First-principles data

Q: What does HSE06 hybrid DFT give for the (10-10) surface of TiCoGe [P63mc] (13.7 Å film) (remark: doubtful: it includes the strain energy of another functional's geometry)?
A: The E_surf is 2.52 J/m^2.

Task: estimate the HSE06 hybrid DFT result for a neutral Br monovacancy (VBr) in a sheet of Br6Cu2Sn (36-atom cell).
Answer: calculated largest eigenvalue gap in the neighborhood of the Fermi level 2.351 eV, calculated HOMO-LUMO energy gap ΔEHL 0.832 eV, total magnetic moment per cell 1 μ_B and largest atomic spin magnetic moment 0.231 μ_B

Task: estimate the EAM (force field) result for tetragonal MoTa4 [I4/m] (remark: without LO-TO splitting).
Answer: highest Γ-point phonon frequency 187 cm^-1

Q: What does r2SCAN meta-GGA give for a substitutional Cu impurity at the Pt site (CuPt) (site 3 of 3) in orthorhombic Ge3Pt4TaY2 [C222] (1 in 12)?
A: The a-axis lattice constant is 5.836 angstrom, the unit-cell parameter b is 5.881 angstrom, the unit-cell edge length c is 10.81 angstrom, the avg. dopant–NN distance (5 neighbors) is 2.472 angstrom and the per-atom volume change ΔV/V0 is -0.834 %.

Q: What does r2SCAN meta-GGA give for a neutral In monovacancy (VIn) in tetragonal AlInMg [P4/nmm] (54-atom cell, from the pure elements)?
A: The defect formation energy is 0.41 eV.

Q: What does OFR2 give for neutral antisite Mo on the W sublattice (MoW) (site 1 of 2) in trigonal MoNbTe8W2 [P3m1] (36-atom cell, from the pure elements) (remark: doubtful: it includes the strain energy of another functional's geometry)?
A: The defect formation energy is -0.63 eV.

Task: estimate the r2SCAN+rVV10 result for F substituting for N (site 4 of 8) in ZnN6 [C2] (8.33% F) (remark: doubtful: it relaxed to a cell whose proportions differ from the given one's by over 8%).
Answer: total magnetic moment per cell 2 μ_B and largest atomic spin magnetic moment 0.616 μ_B

Task: estimate the PET-OMat-S (machine-learned potential) result for rhombohedral AsP6Sb [R3].
Answer: Debye temperature (elastic) 280.9 K

Q: What does HSE06 hybrid DFT give for monoclinic CdS3TeZn3 (010) [Cm] (7.9 Å film)?
A: The E_surf is 0.17 J/m^2.

Task: estimate the HISS result for a (100)-oriented slab of Bi2CaF8 (about 8 Å thick (on the ordered crystal's own axes)).
Answer: ionization energy 9.84 eV

Q: What does r2SCAN meta-GGA give for tetragonal CeCoSb2 (100) [P4/nmm] (6.5 Å film) (remark: doubtful)?
A: The total magnetic moment per atom is 0.39 μB/atom.

Q: What does HSE06 hybrid DFT give for cubic Ra2Si (311) [Fm-3m] (9.7 Å film)?
A: The vacuum work function is 2.01 eV.